According to GGA-PBEsol, MgCdHg3Te5 (Imm2) has a volume of 34.3 Å³ per atom. At the HSE level, Ni2CuAl4 (Cm) shows a volume of 13.2 Å³ per atom.